Computed values

We ran r2SCAN+U, Reuss's bound at 300 K on Cu11V6O26 (space group P-1) and found that its KR (300 K, r2SCAN+U) is 68.7 GPa.
When NaMn3Br8 (space group C2/m) is calculated with r2SCAN+U+rVV10, Reuss's bound at 300 K, the KR (300 K, r2SCAN+U) is 13.9 GPa.